Computed values

Within WC, Zr3TiN4 (space group Imma) is found to have a mean density of states in a window of roughly ±0.4 eV centred on EF of 0.389 states/eV per atom.

cubic FeBaO3 (magnetic ordering: ferromagnetic) was studied in GGA-PBE, where its mean density of states in a window of roughly ±0.4 eV centred on EF equals 0.239 states/eV per atom, its spin polarisation in the vicinity of the Fermi level equals -8.56 % and its maximum atom-resolved spin moment equals 2.940 Bohr magnetons.

Sn2Si6C7Ge (space group #156) was studied in GFN1-xTB (tight binding), where its mean density of states in a window of roughly ±0.4 eV centred on EF equals 0.053 states/eV per atom.

Within PW91, B2 MnNi (space group Pm-3m) (remark: not the ground state) is found to have a mean density of states in a window of roughly ±0.4 eV centred on EF of 0.853 states/eV per atom and a maximum atom-resolved spin moment of 3.366 Bohr magnetons.

Within vdW-DF-cx, NbIr2RuO8 (space group #35) is found to have a mean density of states in a window of roughly ±0.4 eV centred on EF of 0.440 states/eV per atom and a maximum atom-resolved spin moment of 0.000 Bohr magnetons.

Within r²SCAN, Pt2VSi3 (space group #26) (ε_biax = +3% in the (001) plane, all other strains zero) is found to have a mean density of states in a window of roughly ±0.4 eV centred on EF of 0.343 states/eV per atom, an energy difference ΔE with respect to the unstrained lattice of 32.35 meV atom⁻¹ and an average in-plane stress (σxx + σyy)/2 (tensile > 0) of 11.22 GPa.

Within GGA-PBEsol, Co8NbTa3 (space group #160) (spin polarisation off) is found to have a mean density of states in a window of roughly ±0.4 eV centred on EF of 1.432 states/eV per atom and a total energy with respect to the ferromagnetically initialised solution of 1.15 meV per Co atom.

Ni9PtFe2 (space group #123) (uniaxial strain ε = +1% along [100]) was studied in GGA-PBE, where its mean density of states in a window of roughly ±0.4 eV centred on EF equals 1.093 states/eV per atom, its spin polarisation in the vicinity of the Fermi level equals -54.40 %, its maximum atom-resolved spin moment equals 2.896 Bohr magnetons, its energy difference ΔE with respect to the unstrained lattice equals 0.553 meV atom⁻¹ and its axial stress under uniaxial loading (tensile positive) equals 1.573 GPa.

Al8Cu3Ir (space group #5) was studied in GGA-PBEsol, where its mean density of states in a window of roughly ±0.4 eV centred on EF equals 0.352 states/eV per atom.

Within LDA, thiospinel Ni2CoS4 ((100)-plane biaxial strain: +2%) is found to have a mean density of states in a window of roughly ±0.4 eV centred on EF of 0.596 states/eV per atom, an energy difference ΔE with respect to the unstrained lattice of 7.998 meV atom⁻¹ and an average in-plane stress (σxx + σyy)/2 (tensile > 0) of 4.452 GPa.

Within GGA-PBE, AlWTiC (space group #187) (P-6m2-ordered, unlike-pair fraction 0%) is found to have a mean density of states in a window of roughly ±0.4 eV centred on EF of 0.411 states/eV per atom.

HfSnSe4 (space group Imma) was studied in GGA-PBEsol, where its mean density of states in a window of roughly ±0.4 eV centred on EF equals 0.266 states/eV per atom.

NiPtFeMn (space group #47) was studied in GGA-PBEsol, where its mean density of states in a window of roughly ±0.4 eV centred on EF equals 0.903 states/eV per atom and its maximum atom-resolved spin moment equals 3.013 Bohr magnetons.

Within GGA-PBEsol, Nb3Hf5C8 (space group #123) ((100)-plane biaxial strain: +0.75%) is found to have a mean density of states in a window of roughly ±0.4 eV centred on EF of 0.250 states/eV per atom, an energy difference ΔE with respect to the unstrained lattice of 2.349 meV atom⁻¹ and an average in-plane stress (σxx + σyy)/2 (tensile > 0) of 4.403 GPa.

Within GGA-PBEsol, RuCo2NiSi8 (space group Cm) (+2.25% shear strain between [001] and [010]) is found to have a mean density of states in a window of roughly ±0.4 eV centred on EF of 0.351 states/eV per atom and a shearing stress of 1.406 GPa.

HfZr2VS8 (space group P-4m2) was studied in GGA-PBE (remark: doubtful), where its mean density of states in a window of roughly ±0.4 eV centred on EF equals 0.288 states/eV per atom and its spin polarisation in the vicinity of the Fermi level equals 66.47 %.

Mo5W2N7 (space group #187) was studied in LDA, where its mean density of states in a window of roughly ±0.4 eV centred on EF equals 0.564 states/eV per atom.

V5B2Si (space group I4/mcm) (-1.2% uniaxial strain along [100]) was studied in GGA-PBEsol, where its mean density of states in a window of roughly ±0.4 eV centred on EF equals 0.472 states/eV per atom, its energy difference ΔE with respect to the unstrained lattice equals 2.349 meV atom⁻¹ and its axial stress under uniaxial loading (tensile positive) equals -5.633 GPa.

IrMn3P (space group #115) was studied in WC, where its mean density of states in a window of roughly ±0.4 eV centred on EF equals 0.985 states/eV per atom and its maximum atom-resolved spin moment equals 2.751 Bohr magnetons.

iron distannide (space group #69) was studied in RPBE, where its mean density of states in a window of roughly ±0.4 eV centred on EF equals 0.493 states/eV per atom and its maximum atom-resolved spin moment equals 1.708 Bohr magnetons. In the lab, FeSn2 (tetragonal, I4/mcm) shows an ordered moment of 1.6 μB (for Fe, neutron diffraction).

Within r²SCAN, Si3C2Ge (space group #36) is found to have a mean density of states in a window of roughly ±0.4 eV centred on EF of 0.164 states/eV per atom.

Within LDA (VWN), Sc2YN3 (space group #164) ((0001)-plane biaxial strain: +0.5%) is found to have a mean density of states in a window of roughly ±0.4 eV centred on EF of 0.042 states/eV per atom.

Within r²SCAN, Hf5As5O2 (space group #12) is found to have a mean density of states in a window of roughly ±0.4 eV centred on EF of 0.372 states/eV per atom.

Within r2SCAN+rVV10, MoW3Ta2N6 (space group #156) ((11-20)-plane biaxial strain: +1%) is found to have a mean density of states in a window of roughly ±0.4 eV centred on EF of 0.605 states/eV per atom.

Ti5ZrN6 (space group #12) (uniaxial strain ε = +1.5% along [100]) was studied in MS2, where its mean density of states in a window of roughly ±0.4 eV centred on EF equals 0.404 states/eV per atom.

Within vdW-DF2, Ni6Pd3PtMn2 (space group #25) is found to have a mean density of states in a window of roughly ±0.4 eV centred on EF of 1.062 states/eV per atom, a spin polarisation in the vicinity of the Fermi level of -38.17 % and a maximum atom-resolved spin moment of 3.680 Bohr magnetons.

Within LAK, HfZrN2 (space group Amm2) is found to have a mean density of states in a window of roughly ±0.4 eV centred on EF of 0.230 states/eV per atom.

VNb2Ta3N6 (space group #143) ((0001)-plane biaxial strain: -1.2%) was studied in GGA-PBE, where its mean density of states in a window of roughly ±0.4 eV centred on EF equals 0.159 states/eV per atom, its energy difference ΔE with respect to the unstrained lattice equals 6.587 meV atom⁻¹ and its average in-plane stress (σxx + σyy)/2 (tensile > 0) equals -7.951 GPa.

MoWN2 (space group #156) was studied in vdW-DF-cx, where its mean density of states in a window of roughly ±0.4 eV centred on EF equals 0.462 states/eV per atom.

Ir2Ag3LiO6 (space group #12) (uniaxial strain ε = -1% along [010]) was studied in r²SCAN, where its mean density of states in a window of roughly ±0.4 eV centred on EF equals 0.387 states/eV per atom, its spin polarisation in the vicinity of the Fermi level equals -67.47 % and its maximum atom-resolved spin moment equals 0.618 Bohr magnetons.

TaTi2HfSi8 (space group #6) was studied in WC, where its mean density of states in a window of roughly ±0.4 eV centred on EF equals 0.373 states/eV per atom.

Within LDA, Hf2S2TeSe (space group P3m1) is found to have a mean density of states in a window of roughly ±0.4 eV centred on EF of 0.174 states/eV per atom.